CH$_2$CHCH adsorbed on RhAl(110) exposing both Al and Rh atoms by optB88-vdW//rev-vdW-DF2 (remark: the same calculation in rev-vdW-DF2 missed its lab check) => E$_f$ (vs. CH$_4$(g), H$_2$(g)) 3.27 eV
ZnF$_2$ bulk (space group P42/mnm), etch reaction ZnF2(s) + HI(g) → ZnFI(g) + HF(g) by HSE06-D3(BJ)//r2SCAN+rVV10 (remark: only r2SCAN+rVV10 has a lab check's verdict) => overall energy of reaction per atom etched 1.54 eV
the gas-phase ion-pair formation e⁻ + C6F14 → CF3CF2CF2CF2CF2CF2⁺ + F⁻ + e⁻, parent molecule: perfluorohexane by ωB97M-V//ωB97X-D3(BJ) (remark: not checked against measurements) => E$_{th}$ (thermochemical, 0 K) 10.79 eV
gaseous AlF3(NHMe2)⁻, doublet, in loosely held pieces, anion of: (dimethylamine)trifluoroaluminium by ωB97X-D3(BJ) (remark: the ion is at best metastable) => energy of zero-point vibrations 2.740 eV
bare C54-phase TiSi$_2$(001), C atom (bonded to H, C and N, and to Si of the surface) of intact adsorbed pyridine, surface coverage 0.64 nm⁻² by PBEsol ΔSCF on r2SCAN+rVV10 geometries (remark: its lab check passed, but had no case like this; the thin slab distorts; the surface is metastable, as it has a lower form) => E$_B$(C 1s) (E$_F$ = 0, calibrated to one experimental line) 285.04 eV
amorphous oxide of In and Zn in the atomic ratio 2:1, In atom (neighbours O at 2.12, 2.15, 2.16, 2.17 and 2.19 Å; nearest metal Zn at 3.05 Å; 4.79 Å from the defect) at an O vacancy (charge +1; the missing O was bonded to 2 In and 1 Zn; nearest metals Zn at 2.0 Å, In at 2.0 Å, In at 2.0 Å, In at 3.6 Å and Zn at 3.6 Å) by HSE06 on r2SCAN geometries (remark: a learned potential made the glass; the structure isn't a minimum in HSE06; it may ionize in a larger cell; this form is never the stable one in HSE06) => s contribution to the local spin moment in the PAW sphere 0.002 electrons, spin-up minus spin-down p occupancy of the atom's PAW sphere 0.000 electrons, on-site d spin population (PAW sphere) 0.000 electrons
formation of cyclo[C(CCH$_3$)CCCHCH]* and H* from cyclo[C(CCH$_3$)CCHCHCH]* on the NiSi(111) facet with Ni/Si termination by optB88-vdW//rev-vdW-DF2 (remark: the same calculation in rev-vdW-DF2 missed its lab check) => barrier height from the adsorbed reactant to the transition state 0.79 eV
NbReSi (niobium rhenium silicide) (space group P-62m), at the r2SCAN equilibrium geometry by r²SCAN => specific Sharvin conductance, (0001) plane 0.552 ×10¹⁵ S/m², specific Sharvin conductance, (10-10) plane 0.313 ×10¹⁵ S/m², specific Sharvin conductance, (11-20) plane 0.313 ×10¹⁵ S/m², specific Sharvin conductance, (10-11) plane 0.509 ×10¹⁵ S/m²
amorphous oxide of Ga and Zn in the atomic ratio 1:2, O atom (bonded to 4 Zn; 3.27 Å from the defect) at interstitial H (charge +1; as a hydroxyl; nearest metals Zn at 2.5 Å, Zn at 2.5 Å, Zn at 2.7 Å, Zn at 2.9 Å and Zn at 3.2 Å) by r²SCAN (remark: not checked against measurements; a learned potential made the glass; includes a lasting rearrangement of the glass; without the cell's charged background, about 0.2 eV higher per unit of positive charge; with the core hole its sign may differ) => initial-state O 1s core-level binding energy shift relative to the O average in the defect-free film 0.41 eV, initial-state contribution to the O 1s binding energy shift, referenced to the same atom with no defect present 0.29 eV
initially clean monoclinic ZrO$_2$(-111) with 10.5 HCl per nm² adsorbed, removal of one surface atom as ZrCl4(g), 1.33 nm² supercell by HSE06//r2SCAN+rVV10 (remark: not checked against measurements; a rebuilt layer, which a real surface needn't reach; an upper bound) => ΔE$_{rem}$ (minimum over sites found, any ligands supplied by the surface) 1.39 eV
pair of neutral Ti and Ru atoms in vacuum, different orbitals for different spins, lowest state found by scalar-relativistic r2SCAN (remark: spin-contaminated, so the true ground state's may differ) => excess of α over β electrons at an interatomic distance of 0.45 Å 0.00, excess of α over β electrons at an interatomic distance of 0.5 Å 0.00
gas-phase reaction [Pb(NH2)2]2 → 2 Pb(NH2)2 by r2SCAN-D4//PBE0-D3(BJ) (remark: not checked against measurements) => ΔH_298K of dissociation 152.4 kJ/mol
Al(N(CH$_3$)$_2$)2Cl on Al-terminated Al$_3$Ta(110) by detailed balance with unit sticking on r2SCAN+rVV10//rev-vdW-DF2 (remark: the same calculation in rev-vdW-DF2 missed its lab check on binding energies) => log10(k$_{des}$/s⁻¹) at 200 °C -14.6, log10(k$_{des}$/s⁻¹) at 300 °C -8.6, log10(k$_{des}$/s⁻¹) at 400 °C -4.4
gaseous Mg(OEt)2, name: diethoxomagnesium by binary-encounter-Bethe (BEB) theory on Hartree-Fock orbitals with an ωB97M-V threshold (remark: not checked against measurements) => 10 eV total electron ionisation (EI) cross-section 0.139 Å², 12 eV total electron ionisation (EI) cross-section 0.785 Å², 15 eV total electron ionisation (EI) cross-section 2.21 Å², 20 eV total electron ionisation (EI) cross-section 5.74 Å², 30 eV total electron ionisation (EI) cross-section 11.1 Å², 50 eV total electron ionisation (EI) cross-section 15.7 Å²
amorphous In-Ga-Zn-O (In:Ga:Zn = 1:2:1), O atom (bonded to 1 In and 2 Ga; 2.48 Å from the defect) at an O vacancy holding one H (charge -1; as H on metal; the missing O was bonded to 1 In, 1 Ga and 1 Zn; nearest metals Ga at 1.7 Å, In at 2.1 Å, Zn at 2.5 Å, Ga at 2.9 Å and Ga at 3.1 Å) by HSE06 on r2SCAN geometries (remark: such values missed their lab check; a learned potential made the glass; it may ionize in a larger cell; metals trap two of the electrons, and in HSE06 such forms are almost never as stable as charge +1) => ¹⁷O quadrupolar coupling constant C_Q 5.36 MHz
theta-Al$_2$O$_3$, pair made of a hydrogen interstitial and a hydrogen interstitial ($\mathrm{H_{i}}$–$\mathrm{H_{i}}$), most favourable atomic arrangement for each defect charge by r²SCAN (remark: the pair may not be bound; not checked against measurements) => relaxation volume for q = -2, E$_F$ at the VBM 11.0 Å^3, relaxation volume at charge -2, Fermi level at the bottom of the conduction band -3.4 Å^3, dE_f/dε_∥ ((001) biaxial strain, tension positive, charge state -2, E$_F$ = E$_{VBM}$) -109 meV/%, slope of defect formation energy vs. tensile strain, uniaxial stress along [100], charge -2, Fermi level at the valence band edge -76 meV/%
gaseous GaH2(NH2), name: amidodihydridogallium by ωB97X-D3(BJ) => Hirshfeld charge on Ga 0.42 e, Hirshfeld charge per terminal H on the central Ga atom -0.12 e, Hirshfeld partial charge on the amido ligand -0.17 e
Ru (space group P6$_3$/mmc), Y_Ru at the unstable stacking fault along the 1/3[-12-10] slip path on (10-10) by r²SCAN => Bader charge on Y at the site closest to the fault plane 1.53 e, nearest-neighbour distance of Y at the site closest to the fault plane 2.592 Å, Q$_{Bader}$(Y), far from the fault 1.47 e, shortest interatomic distance to Y at a site far from the fault 2.742 Å, ΔV$_{rel}$ at a site remote from the fault plane 10.0 Å^3
amorphous SiO$_2$ surface model (OH coverage = 4.1 nm⁻²), band of the symmetric Si-O stretch of OH bonded to Si (mixed with the motion of the slab's own bonds; one mode per cell) at the reacting site after the step O-H* + SiMe3Cl → O-SiMe3* + HCl, 1.5 nm² surface cell by rev-vdW-DF2 (remark: such values missed their lab check in r2SCAN+rVV10; one small patch, and a learned potential made the glass; the product may have lower forms) => harmonic wavenumber 880 cm⁻¹
the gas-phase protolysis Ir(CH2CHCH2)(CO)3 + N2H4 → Ir(NH2NH)(CO)3 + CH3CHCH2 by ωB97X-D3(BJ) => Δ$_r$S(298 K, 1 bar) 30.0 J/(mol K), ΣZPE(products) − ΣZPE(reactants) -4.0 kJ/mol
diffusion of the interstitial N along the Σ3 (111)[1-10] symmetric tilt grain boundary in CsCl-type IrAl by RPBE (remark: not checked against measurements) => barrier height for diffusive migration along [1-10] 0.68 eV, barrier height for diffusive migration along [11-2] 0.68 eV, migration barrier along the easiest direction, referenced to bulk 0.23 eV, migration barrier in the easiest direction minus the bulk's, plus the segregation energy -1.99 eV
stepped Si(001)-(2×1) with rebonded SB steps, H-terminated except at the reaction site, reaction SiH3CH3(g) → SiH2CH3* + H* (dissociative adsorption) at the two atoms of the upper terrace's last dimer (bare Si and bare Si), 4.73 nm² supercell by transition-state theory on r2SCAN+rVV10 (remark: this method missed its lab check on barriers) => common logarithm of the rate constant in s⁻¹ for the adsorbed reactant to cross the barrier at 800 °C 11.2
gaseous TiCl2(NH2)2, name: diamidodichlorotitanium by CCSD(T)//ωB97X-D3(BJ) (remark: not checked against measurements; a large triples correction) => vertical electron detachment energy of the anion 1.93 eV
aqueous cleavage of the Si-O bond of Si(OSi(OH)3)2F-OSi(OH)3 (a cluster model of SiO2) by OH⁻, associative pathway, 3 additional explicit waters, etchant concentration 1 mol/L by LC-ωPBE-D3(BJ)/SMD//B3LYP-D4 (remark: this method missed its lab check) => Gibbs free energy barrier at 25 °C (largest rise from the reactants or any preceding minimum) 54.2 kJ/mol, log10(k$_{Eyring}$/s⁻¹) per bond at 25 °C with 1 mol/L etchant 3.3